Simulation summary

We ran GW (G0W0@HSE06) on Ba2BiTaO6 [C2/m] (-0.75% uniaxial strain along [001]) and found that its strong-absorption onset (α = 10 μm⁻¹) is 4.476 eV, its reflectivity at 589 nm is 14.37 %, its n at 589 nm is 2.221, its Im(ñ) at 589 nm is 0.000, its n at 193 nm is 2.825 and its Im(ñ) at 193 nm is 1.262. We ran DFT-r2SCAN on TaSi2 [C2/m] (on the lattice of TaAs2) and found that its mean nearest-neighbour distance is 2.535 angstrom and its Si-site bond distance averaged over the first neighbor shell is 2.619 angstrom. We ran PBEsol+DMFT on Y2PdMn3Sn4 [P-4m2] (on the lattice of Y2PdMn3Ga4) and found that its highest long-lived on-site d-electron moment in the paramagnetic (PM) phase is 3.204 μ_B and its largest equal-time local magnetic moment of any d shell is 3.407 μ_B. We ran DFT-r2SCAN on monoclinic Sc₅GaN₆ [C2/m] and found that its theoretical direct gap Eg,dir is 1.752 eV. We ran HSE06+D3(BJ) on monoclinic Hf₂Zr₂S₅Te₃ [Pm] (ε_[001] = -3.6%, uniaxial) and found that its DOS within ~0.4 eV of EF is 0.085 states/eV per atom. When rhombohedral Al₆N₅As [R3] (under biaxial strain of +0.5% in the (0001) plane) is calculated with DFT-HSE06, the out-of-plane strain normal to (0001) is -0.275 %. We ran MACE-MPA-0 (machine-learned potential) on Cu3GaS6 [Cmmm] and found that its frequency of the lowest Γ-point optical mode (negative values denote imaginary frequencies) is -64.66 cm⁻¹. When triclinic Cu₃AgNb₄O₁₂ [P1] (pressure: 2.5 GPa) is calculated with DFT-PBEsol (remark: doubtful), the hole effective mass (harmonic mean over directions) is 3.037 m_0. When trigonal In₄Ga₄Se₇Te [P3m1] is calculated with rev-vdW-DF2, the E_form is -0.47 eV atom⁻¹. When rock-salt YSe [Fm-3m] is calculated with SCAN, the E_form is -1.98 eV atom⁻¹. When hexagonal Mg₃Y₃PtCu₂ [P6̄2m] (pressure: 4 GPa) is calculated with DFT-r2SCAN, the atomic volume is 20.3 Å³/atom. We ran DFT-HSE06 on monoclinic Al₄B₂N₄AsP [Cm] (remark: doubtful: it includes the strain energy of another functional's geometry) and found that its E_form is -0.85 eV atom⁻¹.